chalcopyrite MgGeP2 by r2SCAN meta-GGA -> density ρ 2.99 g/cc, ΔE vs. competing phases 5 meV/atom, cohesive energy (E_coh) 3.50 eV atom⁻¹; vs measured: MgGeP2 (sphalerite, F-43m): density 2.92 g/cm³ (298 K, X-ray)
Zr-Fe-Sn compound Zr3Fe8Sn (R3m, no. 160) by r2SCAN meta-GGA -> density ρ 7.84 g/cc, ΔE vs. competing phases 36 meV/atom, cohesive energy (E_coh) 4.99 eV atom⁻¹, Fermi-level density of states 0.37 per eV per atom
magnesium cadmium sulfide MgCd4S5 (I-4, no. 82) by r2SCAN+rVV10 -> density ρ 4.31 g/cc, ΔE vs. competing phases 13 meV/atom, cohesive energy (E_coh) 3.20 eV atom⁻¹
Suzuki-type Li6MgBr8 (Fm-3m) by r2SCAN meta-GGA -> density ρ 3.54 g/cc, ΔE vs. competing phases 4 meV/atom, cohesive energy (E_coh) 3.19 eV atom⁻¹
Ga4SnSb2Se (I-42m) by r2SCAN meta-GGA -> density ρ 5.36 g/cc, ΔE vs. competing phases 44 meV/atom, cohesive energy (E_coh) 3.03 eV atom⁻¹
Ca-Mg-Zn compound Ca12MgZn5 (Immm, no. 71) by r2SCAN meta-GGA -> density ρ 2.40 g/cc, ΔE vs. competing phases 14 meV/atom, cohesive energy (E_coh) 2.04 eV atom⁻¹, Fermi-level density of states 0.98 per eV per atom
1T-SiTe2 by vdW-DF3-opt2 -> density ρ 5.74 g/cc, ΔE vs. competing phases 68 meV/atom, Fermi-level density of states 0.56 per eV per atom; vs measured: SiTe2 (CdI2 type, P-3m1): density 4.39 g/cm³ (pycnometry)
aluminum selenide Al2Se3 (Cc, no. 9) by r2SCAN+rVV10 -> density ρ 3.90 g/cc, cohesive energy (E_coh) 4.11 eV atom⁻¹; vs measured: density 3.91 g/cm³ (monoclinic); Al2Se3 (phase not stated): cohesive energy 3.93 eV per atom (heats of formation)
BaMgGe (P4/nmm) by r2SCAN+rVV10 -> density ρ 4.58 g/cc, ΔE vs. competing phases -103 meV/atom, cohesive energy (E_coh) 3.36 eV atom⁻¹, Fermi-level density of states 0.08 per eV per atom; vs measured: density 4.54 g/cm³ (anti-PbFCl type, directly measured density)
Y-Th compound Y3Th2 (R-3m, no. 166) by optB86b-vdW -> density ρ 7.72 g/cc, ΔE vs. competing phases 37 meV/atom, Fermi-level density of states 1.42 per eV per atom
magnesium chromium vanadium sulfide MgCr2V2S8 (Imm2, no. 44) by r2SCAN meta-GGA -> density ρ 3.31 g/cc, ΔE vs. competing phases 60 meV/atom, cohesive energy (E_coh) 4.29 eV atom⁻¹
TiMoN2 (R-3m) by r2SCAN meta-GGA -> density ρ 7.32 g/cc, ΔE vs. competing phases 159 meV/atom, cohesive energy (E_coh) 6.06 eV atom⁻¹, Fermi-level density of states 0.50 per eV per atom
Co2MnPb (Fm-3m) by r2SCAN meta-GGA -> density ρ 11.24 g/cc, ΔE vs. competing phases 329 meV/atom, cohesive energy (E_coh) 3.64 eV atom⁻¹, Fermi-level density of states 0.60 per eV per atom
La3SbSe2 (C2/m, no. 12) by r2SCAN meta-GGA -> density ρ 6.28 g/cc, ΔE vs. competing phases 5 meV/atom, cohesive energy (E_coh) 5.25 eV atom⁻¹, Fermi-level density of states 0.47 per eV per atom
Rh2GeAs (Pmc2_1, no. 26) by r2SCAN+rVV10 -> density ρ 9.66 g/cc, ΔE vs. competing phases -24 meV/atom, cohesive energy (E_coh) 5.30 eV atom⁻¹, Fermi-level density of states 0.16 per eV per atom
yttrium indium oxide Y5In2O2 (Imma, no. 74) by r2SCAN meta-GGA -> density ρ 5.50 g/cc, ΔE vs. competing phases 81 meV/atom, cohesive energy (E_coh) 5.14 eV atom⁻¹, Fermi-level density of states 0.44 per eV per atom